Dy3PbB (space group Pm-3m), (210) surface by r2SCAN -> work function 3.26 eV
WBO₃ (space group #176) by r2SCAN+U -> maximum local magnetic moment 1.51 Bohr magnetons, net magnetization 0.00 T, energy of the lowest non-ferromagnetic order relative to the ferromagnetic state -180 meV per magnetic atom